Simulation summary

compound  system  functional  remark  result
a single Au adatom on bare monoclinic ZrO2(-111)  -  transition-state theory on r2SCAN+rVV10  this method missed its lab check on barriers  rate per path of hopping in the second easiest direction (25 °C) 8000 s⁻¹; rate per path of hopping in the second easiest direction (100 °C) 400000 s⁻¹; rate per path of hopping in the second easiest direction (250 °C) 3.6e+07 s⁻¹; rate per path of hopping in the second easiest direction (400 °C) 4.2e+08 s⁻¹
initially bare Mo(211), after adsorbing 12.4 Br per nm²  removal of one surface atom as MoBr4(g), 0.97 nm² cell  RPBE//r2SCAN+rVV10  not checked against measurements; a rebuilt layer, which a real surface needn't reach; an upper bound; r2SCAN+rVV10's magnetism here may be an artefact  removal energy (at the easiest site found, with any ligands taken from the surface) -2.15 eV